Computed values

Compound; Symmetry; System; Theory; Remark; Result; observed
MoSc6O12; R-3; -; PET-OMAD-S (machine-learned potential); -; "shear modulus (Hill average) 77.03 GPa; Young's modulus (Hill average) 200.6 GPa; elastic constant C11 259.2 GPa; elastic constant C12 128.5 GPa; elastic constant C13 109.6 GPa; elastic constant C33 309.5 GPa"; -
Hg2Sr2As3; C2/m; -; SevenNet-l3i5 (machine-learned potential); -; "shear modulus (Hill average) 17.81 GPa; Young's modulus (Hill average) 46.56 GPa; Poisson's ratio (Hill average) 0.307; longitudinal speed of sound in a polycrystal 3.034 km/s; transverse speed of sound in a polycrystal 1.602 km/s; elastic Debye temperature 176.9 K"; -
ordered Y2Sn2.5Ge0.5; C2/m; -; PET-MAD-S 1.6 (machine-learned potential); -; "shear modulus (Hill average) 37.40 GPa; Young's modulus (Hill average) 93.36 GPa; Poisson's ratio (Hill average) 0.248; longitudinal speed of sound in a polycrystal 4.171 km/s; transverse speed of sound in a polycrystal 2.414 km/s; elastic Debye temperature 267.8 K"; -
Au2In2S3Te; C2; -; DFT (PBEsol); -; "shear modulus (Hill average) 13.70 GPa; Young's modulus (Hill average) 35.64 GPa; Poisson's ratio (Hill average) 0.301; longitudinal speed of sound in a polycrystal 2.624 km/s; transverse speed of sound in a polycrystal 1.401 km/s; elastic Debye temperature 158.9 K"; -
GaPd4La; Cmmm; -; PET-OMat-S (machine-learned potential); -; "shear modulus (Hill average) 41.22 GPa; Young's modulus (Hill average) 110.9 GPa; Poisson's ratio (Hill average) 0.345; longitudinal speed of sound in a polycrystal 4.298 km/s; transverse speed of sound in a polycrystal 2.089 km/s; elastic Debye temperature 263.8 K"; -
Rh3PO7; R3m; -; SevenNet-0 (machine-learned potential); -; "shear modulus (Hill average) 27.65 GPa; Young's modulus (Hill average) 78.30 GPa; elastic constant C11 165.0 GPa; elastic constant C12 128.0 GPa; elastic constant C13 156.4 GPa; elastic constant C33 269.2 GPa"; -
Ge7C3; Cm; -; PET-OMAD-S (machine-learned potential); -; "shear modulus (Hill average) 53.78 GPa; Young's modulus (Hill average) 137.7 GPa; Poisson's ratio (Hill average) 0.280; longitudinal speed of sound in a polycrystal 5.539 km/s; transverse speed of sound in a polycrystal 3.062 km/s; elastic Debye temperature 405.1 K"; -
PbMg3SrN4; P1; ordered P1 structure with 46% unlike-atom pairs; PET-MAD-S 1.6+D3(BJ) (machine-learned potential); -; "shear modulus (Hill average) 50.85 GPa; Young's modulus (Hill average) 130.0 GPa; highest zone-centre vibration of the computed cell 652.5 cm⁻¹; Poisson's ratio (Hill average) 0.278; longitudinal speed of sound in a polycrystal 5.560 km/s; transverse speed of sound in a polycrystal 3.084 km/s"; -
SnGaMn4; Cmmm; -; SevenNet-l3i5 (machine-learned potential); doubtful: it relaxed to a cell whose proportions differ from the given one's by over 8%; "shear modulus (Hill average) 50.44 GPa; Young's modulus (Hill average) 130.7 GPa; Poisson's ratio (Hill average) 0.295; longitudinal speed of sound in a polycrystal 4.603 km/s; transverse speed of sound in a polycrystal 2.482 km/s; elastic Debye temperature 343.9 K"; -
CaIrFeP2; I-4m2; -; MACE-MPA-0 (machine-learned potential); -; "shear modulus (Hill average) 59.89 GPa; Young's modulus (Hill average) 145.7 GPa; elastic constant C11 227.2 GPa; elastic constant C12 54.42 GPa; elastic constant C13 50.41 GPa; elastic constant C33 87.51 GPa"; -
AlCo2Sc2; Immm; -; PET-OMat-S (machine-learned potential); -; "shear modulus (Hill average) 41.28 GPa; Young's modulus (Hill average) 110.5 GPa; Poisson's ratio (Hill average) 0.338; longitudinal speed of sound in a polycrystal 5.879 km/s; transverse speed of sound in a polycrystal 2.907 km/s; elastic Debye temperature 385.9 K"; -
NiTl2F6; P-3m1; -; r2SCAN meta-GGA; -; "shear modulus (Hill average) 12.87 GPa; Young's modulus (Hill average) 34.20 GPa; elastic constant C11 60.70 GPa; elastic constant C12 31.56 GPa; elastic constant C13 19.68 GPa"; -
SnAg4Sr; F-43m; -; PET-OMAD-S (machine-learned potential); -; "shear modulus (Hill average) 26.60 GPa; Young's modulus (Hill average) 71.03 GPa; elastic constant C11 98.01 GPa; elastic constant C12 58.73 GPa; elastic constant C44 32.59 GPa; Poisson's ratio (Hill average) 0.335"; -
MgB2GeN4; I-42m; -; PET-MAD-S 1.6 (machine-learned potential); -; "shear modulus (Hill average) 146.8 GPa; Young's modulus (Hill average) 368.8 GPa; elastic constant C11 364.6 GPa; elastic constant C12 183.2 GPa; elastic constant C13 178.9 GPa; elastic constant C33 471.8 GPa"; -
NbCu2; Immm; -; PET-OMat-S (machine-learned potential); doubtful: it relaxed to a cell whose proportions differ from the given one's by over 8%; "shear modulus (Hill average) 44.72 GPa; Young's modulus (Hill average) 122.8 GPa; Poisson's ratio (Hill average) 0.372; longitudinal speed of sound in a polycrystal 5.032 km/s; transverse speed of sound in a polycrystal 2.270 km/s; elastic Debye temperature 316.0 K"; -
W3CoNi4; P4/mmm; -; PET-OMat-S (machine-learned potential); -; "shear modulus (Hill average) 80.06 GPa; Young's modulus (Hill average) 214.6 GPa; elastic constant C11 378.4 GPa; elastic constant C12 111.9 GPa; elastic constant C13 194.5 GPa; elastic constant C33 261.2 GPa"; -
potassium hexahydridosilicate; Fm-3m; -; r2SCAN meta-GGA; -; "shear modulus (Hill average) 12.94 GPa; Young's modulus (Hill average) 32.25 GPa; elastic constant C11 36.84 GPa; elastic constant C12 13.34 GPa; elastic constant C44 13.80 GPa"; -
ordered Hf0.25Ti0.75Se2; C2/m; -; MACE-MPA-0 (machine-learned potential); -; "shear modulus (Hill average) 33.61 GPa; Young's modulus (Hill average) 80.34 GPa; Poisson's ratio (Hill average) 0.195; longitudinal speed of sound in a polycrystal 3.922 km/s; transverse speed of sound in a polycrystal 2.414 km/s; elastic Debye temperature 279.3 K"; -
NdSiO; C2/m; -; SevenNet-0 (machine-learned potential); not the ground state; "shear modulus (Hill average) 34.29 GPa; Young's modulus (Hill average) 89.10 GPa; highest zone-centre vibration of the computed cell 387.0 cm⁻¹; Poisson's ratio (Hill average) 0.299; longitudinal speed of sound in a polycrystal 4.676 km/s; transverse speed of sound in a polycrystal 2.503 km/s"; -
Co2NiPt3; P3m1; -; MACE-MPA-0 (machine-learned potential); -; "shear modulus (Hill average) 67.58 GPa; Young's modulus (Hill average) 184.2 GPa; elastic constant C11 380.8 GPa; elastic constant C12 185.8 GPa; elastic constant C13 145.2 GPa; elastic constant C33 316.5 GPa"; -
Pt7Si; Fm-3m; -; PET-OMAD-S (machine-learned potential); -; "shear modulus (Hill average) 49.74 GPa; Young's modulus (Hill average) 140.0 GPa; elastic constant C11 299.1 GPa; elastic constant C12 230.4 GPa; elastic constant C44 63.77 GPa; Poisson's ratio (Hill average) 0.408"; -
CdSrS2O8; R-3; same cell size and shape as SrMgS2O8; r2SCAN meta-GGA; -; "shear modulus (Hill average) 40.22 GPa; Young's modulus (Hill average) 105.9 GPa; elastic constant C11 163.5 GPa; elastic constant C12 79.60 GPa; elastic constant C13 73.13 GPa"; -
zinc-blende SrO; F-43m; -; HSE06 hybrid DFT; -; "shear modulus (Hill average) 16.15 GPa; Young's modulus (Hill average) 44.77 GPa; energy relative to the rocksalt structure 173.2 meV/atom; transverse speed of sound in a polycrystal 2.025 km/s; elastic Debye temperature 243.7 K"; "SrO (Fm-3m): Young's modulus = 146.9 GPa (240 K, Hill average of single-crystal elastic constants); SrO (cubic, Fm-3m): shear modulus = 59 GPa (polycrystal, 293 K); SrO (phase not stated): transverse speed of sound = 3.548 km/s (160 K, Hill average of single-crystal elastic constants); SrO (rock salt, Fm-3m): Debye temperature = 437.8 K (298 K, from elastic constants, Hill average of single-crystal elastic constants, ultrasonic pulse)"
CuAg2SiSe4; I-42m; -; SevenNet-0 (machine-learned potential); -; "shear modulus (Hill average) 10.83 GPa; Young's modulus (Hill average) 30.35 GPa; elastic constant C11 56.33 GPa; elastic constant C12 45.04 GPa; elastic constant C13 48.32 GPa; elastic constant C33 67.95 GPa"; -